{"formula": "Cu(111) (clean surface)", "case": "ordered monolayer of the thiol C6H6S (R-SH → RS* + ½ H2, R = phenyl)", "xc": "r2SCAN+rVV10 on rev-vdW-DF2 geometries", "remark": "this kind of calculation missed its lab check; without the metal adatoms that real thiolates bind", "grafting density σ with minimum energy per molecule (σ = 3.64, 4.55 or 5.21) [molecules/nm²]": 3.64}
{"formula": "HfO2(-111) (monoclinic, clean surface)", "case": "ordered monolayer of the amine C10H6F17N (R-NH2 → RNH2*, R = 1H,1H,2H,2H-perfluorodecyl)", "xc": "rev-vdW-DF2", "remark": "this kind of calculation missed its lab check", "packing density with the lower energy per molecule (2.29 vs. 3.44) [molecules/nm²]": 2.29}
{"formula": "Ag(111) (clean surface)", "case": "ordered monolayer of the thiol C6H6S (R-SH → RS* + ½ H2, R = phenyl)", "xc": "optB88-vdW on rev-vdW-DF2 geometries", "remark": "this kind of calculation missed its lab check; without the metal adatoms that real thiolates bind", "grafting density σ with minimum energy per molecule (σ = 3.47, 3.97 or 4.63) [molecules/nm²]": 3.47}
{"formula": "bare anatase TiO2(101)", "case": "ordered monolayer of the thiol C11H22S (R-SH → RS* + H*, R = undec-10-enyl, H* on a surface anion)", "xc": "optB88-vdW on rev-vdW-DF2 geometries", "remark": "this kind of calculation missed its lab check; at one density or more, protons moved, so the layer isn't quite the equation's product", "grafting density σ with minimum energy per molecule (σ = 2.58, 3.45 or 5.17) [molecules/nm²]": 2.58}
{"formula": "Co(0001) (clean surface)", "case": "ordered monolayer of the alcohol C8H18O (R-OH → RO* + ½ H2, R = octyl)", "xc": "r2SCAN+rVV10 on rev-vdW-DF2 geometries", "remark": "this kind of calculation missed its lab check", "grafting density σ with minimum energy per molecule (σ = 3.81, 4.76 or 5.44) [molecules/nm²]": 3.81}
{"formula": "Ru(0001) (clean surface)", "case": "ordered monolayer of the alkyne C6H10 (R-C≡CH → RCC* + ½ H2, R = butyl)", "xc": "r2SCAN+rVV10 on rev-vdW-DF2 geometries", "remark": "this kind of calculation missed its lab check", "grafting density σ with minimum energy per molecule (σ = 3.97, 4.54 or 5.29) [molecules/nm²]": 3.97}
{"formula": "α-Al2O3 (surface orientation (0001), no adsorbates)", "case": "ordered monolayer of the alcohol C18H38O (R-OH → RO* + H*, R = octadecyl, H* on a surface anion)", "xc": "BEEF-vdW on rev-vdW-DF2 geometries", "remark": "this kind of calculation missed its lab check", "grafting density σ with minimum energy per molecule (σ = 2.56, 3.41 or 5.11) [molecules/nm²]": 2.56}
{"formula": "Mo(110) (clean surface)", "case": "ordered monolayer of the carboxylic acid C13H26O2 (R-COOH → RCOO* + ½ H2, R = dodecyl)", "xc": "optB88-vdW on rev-vdW-DF2 geometries", "remark": "this kind of calculation missed its lab check; at one density or more, a carboxylate has bent over, and binds through its carbon too", "grafting density σ with minimum energy per molecule (σ = 3.58, 4.09 or 4.77) [molecules/nm²]": 3.58}
{"formula": "Au(111) (clean surface)", "case": "ordered monolayer of the thiol C11H24S (R-SH → RS* + ½ H2, R = undecyl)", "xc": "rev-vdW-DF2", "remark": "this kind of calculation missed its lab check; without the metal adatoms that real thiolates bind; without the herringbone reconstruction", "grafting density σ with minimum energy per molecule (σ = 3.92, 4.58 or 5.49) [molecules/nm²]": 4.58}
{"formula": "bare W(110)", "case": "ordered monolayer of the sulfonic acid C10H5F17O3S (R-SO3H → RSO3* + ½ H2, R = 1H,1H,2H,2H-perfluorodecyl)", "xc": "r2SCAN+rVV10 on rev-vdW-DF2 geometries", "remark": "this kind of calculation missed its lab check", "grafting density σ with minimum energy per molecule (σ = 2.36, 2.83 or 3.54) [molecules/nm²]": 3.54}